First-principles data

formula & symmetry & system & method & remark & result \\
\hline
UBN & Cmcm & (100) surface, 3.5 Å film & PBEsol+SOC & - & density of states within about 0.2 eV of the Fermi level 2.690 states/eV per atom \\
Pt5Sn & C2/m & - & r2SCAN+SOC & - & density of states within about 0.2 eV of the Fermi level 0.709 states/eV per atom \\
La$_{2}$BiTe (lanthanum bismuth telluride) & I4$_{1}$/amd, No. 141 & - & optPBE-vdW & - & density of states within about 0.2 eV of the Fermi level 0.571 states/eV per atom \\
La$_{3}$Ni$_{3}$Ge$_{2}$ (lanthanum nickel germanide) & - & (001)-oriented film, approximately 8 Å thick, indexed in the ordered unit cell, with Y on the outermost La sites & PBEsol & - & density of states within about 0.2 eV of the Fermi level 1.181 states/eV per atom \\
L12 TaRh$_{3}$ (1 1 1) & - & t$_{film}$ = 13.3 Å & WC+SOC & - & density of states within about 0.2 eV of the Fermi level 0.813 states/eV per atom \\
Pd8SbTe2 & - & (100) film, about 7 Å thick (on the ordered crystal's own axes) & optB86b-vdW & - & density of states within about 0.2 eV of the Fermi level 0.396 states/eV per atom \\
Li2IrSi3 & P63/mmc & (10-10) surface, 12.9 Å film & HSE06 & - & density of states within about 0.2 eV of the Fermi level 0.173 states/eV per atom \\
GeSbTe$_{3}$ & P2$_{1}$/m, No. 11 & atomically thin sheet, number of layers: 2 & HSE06 & doubtful & density of states within about 0.2 eV of the Fermi level 0.445 states/eV per atom \\
Y-Pt-In-Sn compound Y$_{3}$PtIn$_{3}$Sn$_{2}$ & - & (10$\bar{1}$0)-oriented film, roughly 13 angstroms thick, using the ordered phase's crystallographic axes & r²SCAN & - & density of states within about 0.2 eV of the Fermi level 0.328 states/eV per atom \\
SrRuRhP$_{2}$ (strontium ruthenium rhodium phosphide) & I$\bar{4}$m2, No. 119 & - & LDA & - & density of states within about 0.2 eV of the Fermi level 0.353 states/eV per atom \\
HfIrGe (hafnium iridium germanide) & P6$_{3}$mc, No. 186 & (11$\bar{2}$0) surface, t$_{film}$ = 10.6 Å & MS-B86bl & doubtful: the cells may differ in a second way, such as a distortion that only some of them made, so their differences needn't come from the stated change & density of states within about 0.2 eV of the Fermi level 0.311 states/eV per atom \\
WTi$_{2}$VC$_{4}$ (tungsten titanium vanadium carbide) & - & (11$\bar{2}$0)-oriented film, approximately 8 Å thick, with Ta on the outermost Ti sites & SOGGA & - & density of states within about 0.2 eV of the Fermi level 0.494 states/eV per atom \\
Ca-Au-Zn compound Ca$_{5}$AuZn$_{4}$ & P4/mmm, No. 123 & (1 1 0) surface, t$_{film}$ = 7.6 Å & r2SCAN+D3(BJ)-ATM & - & density of states within about 0.2 eV of the Fermi level 0.735 states/eV per atom \\
HfTaGaC (hafnium tantalum gallium carbide) & P$\bar{3}$m1, No. 164 & (10$\bar{1}$0) surface, t$_{film}$ = 13.7 Å & HSE12s & - & density of states within about 0.2 eV of the Fermi level 0.341 states/eV per atom \\
Pt-Pd-Cu compound PtPd$_{2}$Cu & Cmcm, No. 63 & - & vdW-DF2 & - & density of states within about 0.2 eV of the Fermi level 1.490 states/eV per atom \\
Mg-Ir-Zn compound Mg$_{2}$Ir$_{3}$Zn$_{3}$ & Amm2, No. 38 & (0 1 0) surface, t$_{film}$ = 17.8 Å & r2SCAN+SOC & - & density of states within about 0.2 eV of the Fermi level 0.509 states/eV per atom \\
MgSnP (magnesium tin phosphide) & P4/nmm, No. 129 & (1 0 0) surface, t$_{film}$ = 8.8 Å & LDA & doubtful & density of states within about 0.2 eV of the Fermi level 0.299 states/eV per atom \\
Sc$_{6}$SeS$_{5}$ (0 1 0) & C2/m, No. 12 & t$_{film}$ = 5.5 Å & HSE06 & - & density of states within about 0.2 eV of the Fermi level 0.484 states/eV per atom \\
Ca-Pt-Zn-Al compound CaPtZnAl$_{2}$ & I4mm, No. 107 & (1 0 0) surface, t$_{film}$ = 8.2 Å & HSE06 & - & density of states within about 0.2 eV of the Fermi level 0.491 states/eV per atom \\
rock salt ScAs & - & - & HSE06 & - & density of states within about 0.2 eV of the Fermi level 0.084 states/eV per atom \\
Sc-Ru-Co-Sn compound Sc$_{3}$RuCo$_{2}$Sn$_{3}$ & P$\bar{6}$2m, No. 189 & (10$\bar{1}$0) surface, t$_{film}$ = 6.4 Å & vdW-DF2 & - & density of states within about 0.2 eV of the Fermi level 0.934 states/eV per atom; largest spin moment on one atom 0.001 μB \\
La$_{2}$ZnSi (lanthanum zinc silicide) & P2$_{1}$/m, No. 11 & - & HSE06 & - & density of states within about 0.2 eV of the Fermi level 0.586 states/eV per atom \\
YScAsTe & R3m, No. 160 & - & optPBE-vdW & - & density of states within about 0.2 eV of the Fermi level 0.562 states/eV per atom; mean Fermi velocity 3.372 10⁵ m/s \\
CuGe$_{2}$P$_{3}$ & Imm2, No. 44 & - & PBEsol & - & density of states within about 0.2 eV of the Fermi level 0.083 states/eV per atom; shear modulus (Hill average) 51.75 GPa; Young's modulus (Hill average) 129.9 GPa; Poisson's ratio (Hill average) 0.256; longitudinal speed of sound in a polycrystal 5.987 km/s; transverse speed of sound in a polycrystal 3.430 km/s \\
W-Mo compound W$_{2}$Mo & Cmcm, No. 63 & (0 1 0) surface, t$_{film}$ = 13.3 Å & r2SCAN+rVV10 & - & density of states within about 0.2 eV of the Fermi level 0.613 states/eV per atom \\
Ca-Pd-Cu compound Ca$_{3}$PdCu & P2$_{1}$/m, No. 11 & (0 1 0) surface, t$_{film}$ = 6.3 Å & r²SCAN & - & density of states within about 0.2 eV of the Fermi level 0.605 states/eV per atom \\
Ti-Ru-Ga compound Ti$_{2}$Ru$_{3}$Ga & P4/mmm, No. 123 & (1 1 0) surface, t$_{film}$ = 8.6 Å & r2SCAN+SOC & - & density of states within about 0.2 eV of the Fermi level 0.672 states/eV per atom \\
Ti-Cu-Al compound TiCu$_{2}$Al & P6$_{3}$/mmc, No. 194 & (10$\bar{1}$0) surface, t$_{film}$ = 7.1 Å & r²SCAN & - & density of states within about 0.2 eV of the Fermi level 0.724 states/eV per atom \\
Zr-Nb-Cu compound Zr$_{3}$NbCu$_{2}$ & P4/mmm, No. 123 & (1 1 0) surface, t$_{film}$ = 9.3 Å & r2SCAN+D3(BJ)-ATM & - & density of states within about 0.2 eV of the Fermi level 1.155 states/eV per atom \\
La-Zn-In compound La$_{3}$ZnIn$_{2}$ & P4/mmm, No. 123 & (1 1 0) surface, t$_{film}$ = 5.3 Å & PBEsol & doubtful & density of states within about 0.2 eV of the Fermi level 1.068 states/eV per atom \\
Nb-W-Al compound Nb$_{5}$W$_{4}$Al & P4/mmm, No. 123 & (1 0 1) surface, t$_{film}$ = 12.7 Å & r²SCAN & - & density of states within about 0.2 eV of the Fermi level 0.811 states/eV per atom \\
V5W4Ru & P4/mmm & (101) surface, 8.9 Å film & HSE06 & - & density of states within about 0.2 eV of the Fermi level 0.541 states/eV per atom \\